DFT results

Crystal	Case	Functional	Remark	Result
a-Ga2O3	O atom (neighbours Ga at 1.88 Å (which has 5 O), Ga at 1.91 Å (6 O), Ga at 1.93 Å (4 O), Ga at 2.32 Å (5 O); 2.46 Å from the defect) at interstitial H (charge -1; as H on metal; nearest metals Ga at 1.6 Å, Ga at 2.8 Å, Ga at 2.9 Å, Ga at 3.0 Å and Ga at 3.2 Å)	HSE06 on r2SCAN geometries	such values missed their lab check; a learned potential made the glass; usually not the lowest form at this charge	nuclear quadrupole coupling constant C_Q of ¹⁷O 2.23 MHz; electric field gradient asymmetry parameter 0.79
amorphous In-Ga-Zn oxide (In:Ga:Zn = 1:4:1)	O atom (bonded to 1 In and 2 Ga; 2.85 Å from the defect) at an O vacancy holding two H (charge 0; as two H on metals; the missing O was bonded to 1 In, 1 Ga and 1 Zn; nearest metals Ga at 1.7 Å, Zn at 2.1 Å, In at 2.3 Å, Ga at 3.3 Å and Ga at 3.7 Å)	LAK on r2SCAN geometries	such values missed their lab check; a learned potential made the glass	nuclear quadrupole coupling constant C_Q of ¹⁷O 5.65 MHz
non-crystalline Ga-Zn oxide of metal composition Ga:Zn = 1:2	O atom (bonded to 4 Zn; 2.70 Å from the defect) at an O vacancy holding one H (charge +1; as H on metal; the missing O was bonded to 1 Ga and 3 Zn; nearest metals Zn at 1.7 Å, Zn at 2.3 Å, Zn at 2.5 Å, Zn at 2.6 Å and Ga at 3.3 Å)	HSE06 on r2SCAN geometries	such values missed their lab check; a learned potential made the glass; includes a lasting rearrangement of the glass	nuclear quadrupole coupling constant C_Q of ¹⁷O 3.84 MHz
amorphous In-Zn oxide (In:Zn = 1:2)	O atom (bonded to 1 In and 3 Zn; 2.88 Å from the defect) at an O vacancy holding one H (charge -1; as H on metal; the missing O was bonded to 2 In and 2 Zn; nearest metals Zn at 1.9 Å, In at 1.9 Å, Zn at 2.4 Å, In at 2.6 Å and Zn at 3.0 Å)	r2SCAN meta-GGA	such values missed their lab check; a learned potential made the glass; it may ionize in a larger cell; metals trap two of the electrons, and in HSE06 such forms are almost never as stable as charge +1; the sign means little, as η is near 1	nuclear quadrupole coupling constant C_Q of ¹⁷O 3.47 MHz; electric field gradient asymmetry parameter 0.95
non-crystalline Ga-Zn oxide of metal composition Ga:Zn = 5:1	O atom (bonded to 2 Ga and 1 Zn; 2.84 Å from the defect) at an O vacancy (charge +2; the missing O was bonded to 2 Ga and 1 Zn; nearest metals Zn at 2.2 Å, Ga at 2.4 Å, Ga at 2.9 Å, Zn at 3.3 Å and Ga at 3.3 Å)	HSE06 on r2SCAN geometries	such values missed their lab check; a learned potential made the glass; includes a lasting rearrangement of the glass	nuclear quadrupole coupling constant C_Q of ¹⁷O 6.60 MHz
non-crystalline In-Ga oxide of metal composition In:Ga = 1:1	O atom (bonded to 1 In and 2 Ga; 2.91 Å from the defect) at an O vacancy holding two H (charge +2; as one H on metal and a hydroxyl; the missing O was bonded to 2 In and 1 Ga; nearest metals Ga at 1.8 Å, In at 2.3 Å, In at 2.9 Å, In at 3.7 Å and Ga at 3.7 Å)	HSE06 on r2SCAN geometries	such values missed their lab check; a learned potential made the glass	nuclear quadrupole coupling constant C_Q of ¹⁷O 6.40 MHz
amorphous In-Ga-Zn oxide (In:Ga:Zn = 2:1:3)	O atom (bonded to 1 Ga and 3 Zn; 3.25 Å from the defect) at an O vacancy holding one H (charge +1; as H on metal; the missing O was bonded to 3 In; nearest metals In at 2.1 Å, In at 2.2 Å, In at 2.6 Å, Ga at 2.7 Å and Ga at 3.2 Å)	r2SCAN meta-GGA	such values missed their lab check; a learned potential made the glass; the sign means little, as η is near 1	nuclear quadrupole coupling constant C_Q of ¹⁷O 1.37 MHz; electric field gradient asymmetry parameter 0.92
amorphous oxide with a metal composition of In:Ga:Zn = 5:1:6	O atom (bonded to 2 In and 1 Zn; 3.09 Å from the defect) at an O vacancy (charge 0; the missing O was bonded to 2 In and 1 Ga; nearest metals In at 1.6 Å, Ga at 1.7 Å, In at 2.4 Å, Zn at 3.3 Å and In at 3.6 Å)	r2SCAN meta-GGA	such values missed their lab check; a learned potential made the glass; it may ionize in a larger cell	nuclear quadrupole coupling constant C_Q of ¹⁷O 6.30 MHz; electric field gradient asymmetry parameter 0.51
amorphous InGaZnO4	O atom (bonded to 1 In, 1 Ga and 1 Zn; 2.67 Å from the defect) at interstitial H (charge +1; as a hydroxyl; nearest metals Ga at 2.6 Å, In at 2.7 Å, In at 2.7 Å, Ga at 3.0 Å and Zn at 3.4 Å)	r2SCAN meta-GGA	such values missed their lab check; a learned potential made the glass; includes a lasting rearrangement of the glass	nuclear quadrupole coupling constant C_Q of ¹⁷O 5.38 MHz; electric field gradient asymmetry parameter 0.06
non-crystalline Ga-Zn oxide of metal composition Ga:Zn = 2:1	O atom (bonded to 2 Ga and 2 Zn; 2.92 Å from the defect) at an O vacancy holding one H (charge -1; as H on metal; the missing O was bonded to 3 Ga; nearest metals Ga at 1.7 Å, Ga at 1.8 Å, Ga at 2.2 Å, Zn at 2.9 Å and Ga at 3.1 Å)	r2SCAN meta-GGA	such values missed their lab check; a learned potential made the glass; metals trap two of the electrons	nuclear quadrupole coupling constant C_Q of ¹⁷O 3.15 MHz; electric field gradient asymmetry parameter 0.09
a-In2O3	O atom (bonded to 4 In; 2.82 Å from the defect) at interstitial H (charge -1; as a hydroxyl; nearest metals In at 2.5 Å, In at 2.7 Å, In at 2.8 Å, In at 2.9 Å and In at 2.9 Å)	r2SCAN meta-GGA	such values missed their lab check; a learned potential made the glass; it may ionize in a larger cell; metals trap two of the electrons, and in HSE06 such forms are almost never as stable as charge +1; includes a lasting rearrangement of the glass	nuclear quadrupole coupling constant C_Q of ¹⁷O -1.73 MHz; electric field gradient asymmetry parameter 0.57
amorphous oxide with a metal composition of In:Ga:Zn = 1:3:2	O atom (bonded to 1 In and 2 Ga; 2.57 Å from the defect) at an O vacancy (charge +2; the missing O was bonded to 2 In, 1 Ga and 1 Zn; nearest metals Zn at 2.2 Å, In at 2.3 Å, In at 2.3 Å, Ga at 2.9 Å and Ga at 3.2 Å)	LAK on r2SCAN geometries	such values missed their lab check; a learned potential made the glass	nuclear quadrupole coupling constant C_Q of ¹⁷O 4.00 MHz
non-crystalline In-Ga oxide of metal composition In:Ga = 1:5	O atom (bonded to 3 Ga at 1.83 to 1.95 Å), defect-free, quenched sample 4	LAK on r2SCAN geometries	such values missed their lab check; a learned potential made the glass	nuclear quadrupole coupling constant C_Q of ¹⁷O 5.10 MHz
amorphous oxide with a metal composition of In:Ga:Zn = 2:1:2	O atom (of a hydroxyl; neighbours Zn at 2.13 Å (which has 5 O), In at 2.21 Å (6 O), Zn at 2.21 Å (5 O); H at 0.965 Å; 0.96 Å from the defect) at interstitial H (charge -1; as a hydroxyl; nearest metals In at 2.7 Å, Zn at 2.7 Å, Zn at 2.7 Å, Ga at 2.9 Å and Zn at 3.0 Å)	r2SCAN meta-GGA	such values missed their lab check; a learned potential made the glass; metals trap two of the electrons, and in HSE06 such forms are almost never as stable as charge +1; includes a lasting rearrangement of the glass	nuclear quadrupole coupling constant C_Q of ¹⁷O -7.16 MHz; electric field gradient asymmetry parameter 0.65
non-crystalline Ga-Zn oxide of metal composition Ga:Zn = 1:1	O atom (bonded to 2 Ga and 1 Zn at 1.82 to 2.00 Å), defect-free, quenched sample 7	LAK on r2SCAN geometries	such values missed their lab check; a learned potential made the glass; the sign means little, as η is near 1	nuclear quadrupole coupling constant C_Q of ¹⁷O -4.05 MHz
non-crystalline In-Ga oxide of metal composition In:Ga = 3:1	O atom (bonded to 4 In at 2.09 to 2.34 Å), defect-free, quenched sample 6	r2SCAN with semicore states	such values missed their lab check; a learned potential made the glass	nuclear quadrupole coupling constant C_Q of ¹⁷O 2.76 MHz